Bi3InSb2Te9 [#8], 2D form, 2 ML / r2SCAN+D3(BJ) (remark: doubtful) / ionization potential (IP): 5.3 eV